Simulation summary

compound & symmetry & system & theory & remark & r2SCAN superconducting transition temperature at a doping of 0.1 electrons per atom [K] & anisotropic Tc at a doping of 0.1 electrons per atom (r2SCAN) [K] & electron-phonon coupling strength calculated with r2SCAN for 0.1 added electrons per atom & Allen-Dynes logarithmic average frequency ωln for n-type doping of 0.1 carriers per atom, calculated with r2SCAN [meV] \\
\hline
Cl1 Nd1 Te1 & P4/nmm & carriers: electrons, per-atom: 0.1 & DFT-r2SCAN & - & 3.9 & 4.6 & 0.71 & 9.6 \\
Y2S3 & R-3c & carriers: electrons, per-atom: 0.1 & DFT-r2SCAN & - & 6.7 & 7.4 & 0.72 & 16.4 \\
In1 Na1 Te2 & R-3m & carriers: electrons, per-atom: 0.1 & DFT-r2SCAN & - & 0.4 & 0.5 & 0.41 & 8.7 \\
Ra1 S2 Se1 Sn1 & Pnma & carriers: electrons, per-atom: 0.1 & DFT-r2SCAN & - & 15.5 & 15.8 & 1.76 & 9.0 \\
NaLiTe & P4/nmm & carriers: electrons, per-atom: 0.1 & DFT-r2SCAN & - & 5.0 & 5.5 & 0.75 & 11.9 \\
orthorhombic SiSe2 & Ibam & carriers: electrons, per-atom: 0.1 & DFT-r2SCAN & - & 16.2 & 17.7 & 1.85 & 8.9 \\
Rh1 S3 Sm1 & Pnma & carriers: electrons, per-atom: 0.1 & DFT-r2SCAN & - & 6.2 & 6.7 & 0.67 & 18.2 \\
As4 Ga2 Mg1 Si1 & I-4 & carriers: electrons, per-atom: 0.1 & DFT-r2SCAN & the doped crystal may be unstable & 4.3 & 4.4 & 0.69 & 12.5 \\